Computed values

monoclinic Br3ClPt (Cc, #9) by GGA-PBEsol -> calculated band gap 0.9 eV